Simulation summary

Q: What does PBE give for Hf₂As₂S [#164] (remark: doubtful: the gap is so narrow that the bands may be inverted)?
A: The harmonic average of the effective mass of holes over crystal directions is 0.249 m_0.

Q: What does PBE give for zinc metastannate (ZnSnO₃) [#155] (-3.6% biaxial strain parallel to (0001))?
A: The harmonic average of the effective mass of holes over crystal directions is 1.509 m_0 and the mean in-plane stress (negative in compression) is -11.93 GPa.

Task: estimate the r2SCAN result for ScCuS2 [P3m1].
Answer: harmonic average of the effective mass of holes over crystal directions 0.569 m_0

Q: What does GFN1-xTB (tight binding) give for a freestanding sheet of platinum diselenide (PtSe₂) (+2.4% in-plane uniaxial strain perpendicular to the shortest lattice vector, other dimensions fixed)?
A: The harmonic average of the effective mass of holes over crystal directions is 2.003 m_0, the energy difference ΔE with respect to the unstrained lattice is 3.742 meV atom⁻¹ and the σ2D (uniaxial, tensile positive) is 1.248 N/m.

Task: estimate the WC result for tetragonal WO3 [P4/ncc] (+2.4% biaxial strain in the (001) plane) (remark: doubtful).
Answer: harmonic average of the effective mass of holes over crystal directions 1.508 m_0

Q: What does PBEsol give for rock-salt AgCl [Fm-3m] (+2.4% biaxial strain in the (111) plane) (remark: doubtful)?
A: The harmonic average of the effective mass of holes over crystal directions is 0.612 m_0.

Task: estimate the PBE result for ScFeLa₂O₆ [#148] (remark: not the ground state).
Answer: harmonic average of the effective mass of holes over crystal directions 1.154 m_0 and largest atomic spin magnetic moment 3.798 Bohr magnetons

Task: estimate the revPBE result for a freestanding sheet of SnHfSeS₃ (-1.6% in-plane uniaxial strain perpendicular to the shortest lattice vector) (remark: doubtful: the gap is so narrow that the bands may be inverted).
Answer: harmonic average of the effective mass of holes over crystal directions 0.390 m_0

Q: What does PBEsol give for ZnMg₂O₃ [#164] (+0.5% biaxial strain parallel to (11-20))?
A: The harmonic average of the effective mass of holes over crystal directions is 1.058 m_0, the energy difference ΔE with respect to the unstrained lattice is 0.436 meV atom⁻¹ and the mean in-plane stress (negative in compression) is 1.764 GPa.

Task: estimate the PBE+D3(BJ) result for gallium(II) sulfide (GaS) [#186] (+2.25% shear, axes [1-100] and [11-20]).
Answer: harmonic average of the effective mass of holes over crystal directions 0.404 m_0, energy difference ΔE with respect to the unstrained lattice 1.415 meV atom⁻¹ and shear stress 0.940 GPa

Q: What does PBE give for LuYO₃ [#156]?
A: The harmonic average of the effective mass of holes over crystal directions is 0.838 m_0, the Hill-averaged shear modulus GH is 40.39 GPa, the Hill-averaged Young's modulus is 111.0 GPa, the stiffness matrix element C11 is 251.2 GPa and the stiffness matrix element C12 is 144.5 GPa.

Q: What does PBE+D3(BJ) give for WSTe [Cm]?
A: The harmonic average of the effective mass of holes over crystal directions is 1.083 m_0.

Q: What does PBE give for Y₄AsO₄Cl [#10] (uniaxial strain ε = -1% along [010]) (remark: doubtful)?
A: The harmonic average of the effective mass of holes over crystal directions is 0.665 m_0.

Q: What does r2SCAN give for Mg₂BaP₂ [#164] (+0.75% biaxial strain parallel to (0001))?
A: The harmonic average of the effective mass of holes over crystal directions is 0.373 m_0.

Task: estimate the PBEsol result for AlSc₂N₃ [#12] (remark: doubtful: the gap is so narrow that the bands may be inverted).
Answer: harmonic average of the effective mass of holes over crystal directions 0.349 m_0

Task: estimate the PBEsol result for ordered Hf₀.₇₅Zr₀.₂₅O₂ [#25] (+3% biaxial strain parallel to (010)) (remark: doubtful).
Answer: harmonic average of the effective mass of holes over crystal directions 1.248 m_0 and energy difference ΔE with respect to the unstrained lattice 15.98 meV atom⁻¹